Compound	Case	Method	Remark	Lowest principal elastic dipole moment at charge +3 and EF = Ev (positive sign: defect expands the lattice) [eV]	Middle principal elastic dipole moment at charge +3, Fermi level at VBM (sign convention: positive expands the crystal) [eV]	Maximum eigenvalue of the elastic dipole tensor Pij for q = +3 and EF = E_VBM (positive = expansive) [eV]
monoclinic ZrO2	N_{O}–Y_{Zr}, in its lowest form at each charge	DD-r2SCAN	the supercell may bias an open shell's anisotropy; not checked against measurements	10.3	12.7	21.6